Computed values

the trirutile MgTa2O6 (0 0 1) surface (9.2 Å thick film) was studied in DFT-PBEsol, where its ionization energy equals 7.6 eV.

The (0 0 1) surface plane of reidite (ZrSiO4) (8.0 Å thick film) was studied in DFT-PBE, where its ionization energy equals 7.4 eV.

Within PW91, the Ca2SnO4 (0 1 0) surface [Pbam, orthorhombic] (14.5 Å thick film) is found to have an ionization energy of 5.1 eV.

When PbTe (Fm-3m) is measured, the ionisation energy is 5 eV (photoemission threshold). the PbTe (1 1 0) surface [Fm-3m, cubic] (18.1 Å thick film) was studied in r2SCAN+rVV10, where its ionization energy equals 4.9 eV.

Within PBE+D3(BJ), an atomically thin sheet of ordered Hf0.75Zr0.25S2 [C2/m, monoclinic] (1 ML) is found to have an ionization energy of 6.4 eV.

A slab model of the (110) surface of InP (t ≈ 10 Å, outermost P atoms replaced with As) was studied in AM05, where its ionization energy equals 4.8 eV.

Within DFT (LDA), an atomically thin sheet of HfSnS4 [C2/m, monoclinic] (1 ML) is found to have an ionization energy of 6.7 eV.

Within rVV10, the (110) surface of rock-salt PbSe [Fm-3m] (4.4 Å film) is found to have an ionization energy of 4.9 eV.